ωB97X-D3(BJ) gives the TS of the protolysis WBr2F3(g) + HF(g) → WBrF4(g) + HBr(g) (on the doublet surface) a W-Br distance (breaking bond) of 2.70 Å, a W-Br Mayer bond order (breaking bond) of 0.49, a H-F distance (breaking bond) of 1.31 Å, a H-F Mayer bond order (breaking bond) of 0.28, a W-F distance (forming bond) of 2.04 Å and a W-F Mayer bond order (forming bond) of 0.60.